First-principles data

BaMn3Co8Ge3As2 (P4/mmm) / r2SCAN / ρ_calc 7.96 g/cm³ / energy relative to competing phases 15 meV per atom / cohesive energy 4.30 eV per atom / DOS at EF 0.42 per eV per atom
Cr1 S1 Se1 (Imma, #74) / r2SCAN / magnetic moment 0.75 μ_B/atom
N2 Te1 Zr2 (Pnma, #62) / r2SCAN+rVV10 / bulk modulus B 106 GPa
As2 Be1 Si1 (P-4m2, #115), H interstitial (H_i) / the study of a defect (r2SCAN, against HSE06's band edges) / mid-gap defect formation energy in the most favourable chemical-potential limit 2.00 eV
Pa3 Pt1 (Pnma, #62) / r2SCAN / volume 23.2 A^3/atom
Mn2 Rh2 Sb1 (P-4m2, #115) / r2SCAN / magnetic moment 1.04 μ_B/atom
HgZn6BeTe8 (P-42m), (103) surface / r2SCAN+rVV10 / surface energy σ 0.56 J m⁻²
Be1 Cu4 Li6 S20 Si5 Zn4 (I-4, #82) / HSE06 / calculated band-gap energy 3.60 eV
tetragonal germanium oxide / an optimally tuned hybrid (PBE-based) / tuned SR EXX fraction 26.8 % / Wannier spread Ω of the orbital used for tuning 0.79 Å²
Mo2 Nb1 Ta1 Tc2 Ti1 (R3m, #160) / r2SCAN / formation energy from the elements -0.37 eV per atom
Br1 Cu1 Hg1 Te1 (Pmma, #51), H interstitial (H_i) / r2SCAN, against HSE06's band edges / donor depth below Ec 0.52 eV / acceptor energy level EA measured from the top of the valence band 0.81 eV / deepest defect energy level (above the VBM or below the CBM, whichever is closer) 0.52 eV / ΔE_form(H_i, q = +1, EF = E_VBM) for a H2 gas reservoir 0.56 eV
As16 Cd12 Mg5 Sr7 (Cm, #8), element: Mg / a learned potential, harmonic, on a structure that the potential relaxed and DFT didn't / wavenumber of the lowest-lying q = 0 optical phonon computed with an ML potential (negative for an unstable mode) 20 cm-1 / highest Γ-point phonon frequency without LO-TO splitting (machine-learning potential) 279 cm-1 / MLIP-predicted frequency of the softest cell-doubling mode (negative for an unstable mode) 20 cm-1 / largest imaginary phonon frequency from a machine-learning potential (given as negative, 0 if none) 0 cm-1 / highest phonon frequency from a machine-learned interatomic potential 284 cm-1 / ⟨ωph⟩ (ML potential) 135 cm-1